First-principles data

CaAg2Sn in Pmmn, (100) surface, 12.2 Å film | r²SCAN | surface energy γ: 0.85 J/m2
MoAs2 in C2/m, (010) surface, 8.2 Å film | DFT-LDA (remark: doubtful: it includes the strain energy of another functional's geometry) | surface energy γ: 1.77 J/m2
AuCoS₂ (101̄0) surface in R3̄m, #166, 4.8 Å thin film | r²SCAN (remark: doubtful) | surface energy γ: 0.96 J/m2
SrNi₂P₂ (100) surface in I4/mmm, #139, 3.9 Å thin film | HSE (remark: doubtful: it includes the strain energy of another functional's geometry) | surface energy γ: 0.77 J/m2
CsCl-type LaAg (110) surface, 10.6 Å thin film | MS0 (remark: doubtful: it includes the strain energy of another functional's geometry) | surface energy γ: 0.77 J/m2
Mg₃PtAl₃Ge₂ (101̄0) surface in P6̄2m, #189, 5.8 Å thin film | PET-OMAD-S (machine-learned potential) | surface energy γ: 1.03 J/m2
Ti₄RhAg (110) surface in P4/mmm, #123, 6.4 Å thin film | SevenNet-0 (machine-learned potential) | surface energy γ: 1.65 J/m2
Co₅GeSi₄ (110) surface in P4/m, #83, 4.5 Å thin film | GGA-PBEsol | surface energy γ: 2.31 J/m2